SiF4 adsorbed on α-cristobalite SiO2(101) with 4.9 Si-CH3 per nm², coverage 0.61 per nm², intact by ωB97M-V//r²SCAN+rVV10 (remark: not checked against measurements) => binding energy to the surface (negative if bound) -0.24 eV